Formula; Symmetry; Case; Method; Remark; Surface formation energy [J/m^2]
Nb₂Se₃(0 1 0) surface; P2₁/m, no. 11; 3.4 Å thick film; PET-MAD-S 1.6 (machine-learned potential); -; 0.64
Ga₄Ni₃(0 0 1) surface; C2/m, no. 12; 9.1 Å thick film; r²SCAN+rVV10; -; 1.50
CdMgS₄Zn₂(0 1 0) surface; Cm, no. 8; 9.8 Å thick film; PET-OMat-S (machine-learned potential); -; 0.37
Al₂Pd(1 1 1) surface; Fm3̄m, no. 225; 17.2 Å thick film; AM05; doubtful: it includes the strain energy of another functional's geometry; 1.26
calcium subnitride (Ca₂N); R3̄m, no. 166; (112̄0) surface, 8.9 Å thick film; r2SCAN; -; 0.94
niobium(IV) oxide (NbO₂); I4₁/a, no. 88; (1 1 0) surface, 3.4 Å thick film; PW91; doubtful: it includes the strain energy of another functional's geometry; 1.24
Al₃AsP₂(1 0 0) surface; I4̄m2, no. 119; 9.9 Å thick film; PBEsol; doubtful: it includes the strain energy of another functional's geometry; 0.92
WP2; Cmc21; (010) surface, 22.3 Å film; revPBE; doubtful: it includes the strain energy of another functional's geometry; 1.23